Simulation summary

Compound, Symmetry, Case, Method, Result
NaLaLiInCl₆, "R3, rhombohedral", -, HSE06 hybrid DFT, computed band gap 4.57 eV
YSc₅Al₄, "P4/mmm, tetragonal", -, HSE06 hybrid DFT, energy of formation -0.40 eV per atom
MgHg₃SeTe₃, "R3m, rhombohedral", -, vdW-DF3-opt1, volume 33.3 Å³ per atom
InGaZnO4, R3m, -1% biaxial strain in the (11-20) plane, MACE-MPA-0 (machine-learned potential), "energy relative to the unstrained cell 1.658 meV/atom; mean in-plane stress, positive in tension -2.161 GPa"